Calculated properties

Co4Sb2Sc (#136) by hybrid DFT (HSE06) -> density of states within about 0.4 eV of the Fermi level 0.286 states/eV per atom, spin polarisation near the Fermi level -44.62 %, largest spin moment on one atom 1.871 μB
Al2CuPt3Ru (#107) by r2SCAN+SOC -> density of states within about 0.4 eV of the Fermi level 0.663 states/eV per atom
L12 AuCu3 (#221), Si-for-Au substitution (SiAu), substitution level 1/8 by hybrid DFT (HSE06) -> density of states within about 0.4 eV of the Fermi level 0.229 states/eV per atom
Ru4CoNi3Al8 (I4/mmm) by AM05 -> density of states within about 0.4 eV of the Fermi level 0.260 states/eV per atom
Nb2Pd9Y (#139), neutral Pd vacancy defect (VPd) (site 4 of 4), supercell of 24 atoms by DFT (PBEsol) -> density of states within about 0.4 eV of the Fermi level 0.498 states/eV per atom
BiF2Sr2 (#139), neutral Bi vacancy defect (VBi), supercell of 25 atoms by hybrid DFT (HSE06) -> density of states within about 0.4 eV of the Fermi level 0.204 states/eV per atom
1T-silicon ditelluride (#164) by DFT (LDA) -> density of states within about 0.4 eV of the Fermi level 0.541 states/eV per atom
Nb5Ru (#123), neutral Nb vacancy defect (VNb) (site 1 of 3), supercell of 24 atoms by DFT (LDA) -> density of states within about 0.4 eV of the Fermi level 0.876 states/eV per atom